compound & space group & method & average volume per atom [Å³/atom] \\
\hline
B1 Hf4 Se5 & C2/m, No. 12 & r2SCAN & 21.4 \\
Sr2Rh2As2N & C2/m & r2SCAN & 19.9 \\
C$_{14}$H$_{21}$N$_3$OS & P$\bar{1}$, No. 2 & r²SCAN+rVV10 & 9.0 \\
Ba1 Cu1 Ge2 & Cmcm, No. 63 & r2SCAN & 22.7 \\